Simulation summary

When Si3CO8 (space group P1, No. 1) is calculated with hybrid DFT (HSE06) (remark: doubtful: it includes the strain energy of another functional's geometry), the energy of mixing from SiO2 and CO2 in the P1 structure is 45.36 meV/atom.